1. GaPtCa [No. 187], neutral Pt on the Ga site, relative to the pure elements, supercell of 36 atoms: DFT (r2SCAN) formation energy 0.08 eV
2. Ga<sub>5</sub>InAs<sub>6</sub> [No. 115], neutral vacancy on the Ga sublattice (site 2 of 3), relative to the pure elements, supercell of 24 atoms: hybrid DFT (HSE06) (remark: doubtful: it includes the strain energy of another functional's geometry) formation energy 4.26 eV
3. ZrCuGaGe [P4/nmm], neutral Ge vacancy, 32-atom cell, from the pure elements: hybrid DFT (HSE06) (remark: doubtful: it includes the strain energy of another functional's geometry) formation energy 2.72 eV
4. HgCd<sub>5</sub>MgTe<sub>7</sub> [No. 1], neutral Mg on the Cd site (site 2 of 5), relative to the pure elements, supercell of 28 atoms: r2SCAN+SOC (remark: doubtful: it includes the strain energy of another functional's geometry) formation energy -0.97 eV